* ordered BaS0.2Se0.8 [Immm]: r²SCAN volume per atom 36.0 Å^3/atom
* HgAg2GeS4 [I-42m]: GGA-PBEsol volume per atom 22.4 Å^3/atom